First-principles data

Within DFT-LDA, CrS2 (P-3m1) is found to have a calculated E_gap of 0.00 eV.
Within DFT (r2SCAN), Sr2MgOsO6 (Fm-3m) is found to have a calculated E_gap of 0.00 eV.
HfSnO4 (Cmmm) was studied in DFT (PBE), where its average volume per atom equals 12.7 Å3/atom.
Within DFT (PBE), ordered Co2Ge0.5Sn0.5 (P-6m2) is found to have an average volume per atom of 12.8 Å3/atom.